Simulation summary

YMoSe3 (space group P3m1), ultrathin sheet, 1-layer by PBE+D3(BJ) => formation energy from the elements -0.70 eV per atom
ZnCdP2O6 (space group R3) by SevenNet-0+D3(BJ) (machine-learned potential) => mean atomic volume 15.0 A^3/atom
KMnFeAs2 (space group Cmme), (110)-oriented surface, 4.9 Å thick film by PBEsol => nearest-neighbor distance averaged over all atoms 2.447 Å, film thickness t from the outermost nuclear positions 3.638 Å, shortest nearest-neighbor distance 2.238 Å
Ag2Cu2Al (space group I4mm), point defect V_Ag (q = 0) (next to 8 Ag and 5 Cu), 25-atom supercell, referenced to the pure elements by PBEsol => formation energy E_f 1.13 eV
MnCo (space group P-6m2), (11-20)-oriented surface, 8.5 Å thick film by LDA (remark: doubtful: it includes the strain energy of another functional's geometry) => surface energy per unit area 4.17 J/m2
Ti2NCl (space group P-6m2) by PET-OMAD-S (machine-learned potential) => mean atomic volume 11.9 A^3/atom
In3AlGaAs5 (space group Cm) by PET-OMAD-S+D3(BJ) (machine-learned potential) => modulus of rigidity (Hill average) 27.81 GPa, E_VRH 72.74 GPa, highest phonon frequency at q = 0 for the cell used in the calculation 348.8 cm-1, ΔH_mix relative to In3Ga2As5 (Imm2) and In3Al2As5 (Imm2) 0.161 meV atom⁻¹, ν_VRH 0.308, hardness (Vickers, empirical estimate) 4.199 GPa
TiWTa4Al18 (space group Cmmm), neutral Al vacancy (next to 8 Al, 2 Ta, 1 Ti and 1 W), 48-atom cell by PBEsol => density of states N(E) averaged over approximately EF ± 0.4 eV 0.281 states/eV per atom